DFT results

Calculations on substitutional boron on the carbon site neighboring substitutional sulfur on the carbon site in 4H-SiC (in its lowest form at each charge) with HSE06 (remark: not checked against measurements) yield a minimum principal component of the elastic dipole tensor for q = 0 (positive = expansive) of 20.0 eV, a second-largest principal component of the elastic dipole tensor for charge state 0 (positive if the defect expands the lattice) of 21.8 eV and a largest principal value of the elastic dipole tensor in charge state 0 (positive for lattice expansion) of 23.3 eV.
With HSE06, we obtain for Si on Hf's site next to Sn on Hf's site in monoclinic HfO2 (P21/c) (in its lowest form at each charge) (remark: not checked against measurements) a minimum principal component of the elastic dipole tensor for q = 0 (positive = expansive) of -8.8 eV, a second-largest principal component of the elastic dipole tensor for charge state 0 (positive if the defect expands the lattice) of 0.3 eV and a largest principal value of the elastic dipole tensor in charge state 0 (positive for lattice expansion) of 12.6 eV.
Calculations on substitutional aluminum on the germanium site neighboring substitutional yttrium on the germanium site in α-quartz GeO2 (in its lowest form at each charge) with HSEsol (remark: not checked against measurements) yield a minimum principal component of the elastic dipole tensor for q = 0 (positive = expansive) of -11.6 eV, a second-largest principal component of the elastic dipole tensor for charge state 0 (positive if the defect expands the lattice) of 7.0 eV and a largest principal value of the elastic dipole tensor in charge state 0 (positive for lattice expansion) of 11.3 eV.
Calculations on substitutional gallium on the aluminum site neighboring substitutional hafnium on the aluminum site in w-AlN (in its lowest form at each charge) with DD-r2SCAN (remark: not checked against measurements) yield a minimum principal component of the elastic dipole tensor for q = 0 (positive = expansive) of 14.5 eV, a second-largest principal component of the elastic dipole tensor for charge state 0 (positive if the defect expands the lattice) of 15.8 eV and a largest principal value of the elastic dipole tensor in charge state 0 (positive for lattice expansion) of 17.1 eV.